MACE-MPA-0 (machine-learned potential) run on (112̄0)-oriented TiVMo₂N₄ surface (No. 156), 4.2 Å film finished: surface formation energy = 1.94 J/m^2
DFT-LDA run on (010)-oriented Ba₂AgCu surface (No. 11), 4.6 Å film (remark: doubtful: it includes the strain energy of another functional's geometry) finished: surface formation energy = 0.78 J/m^2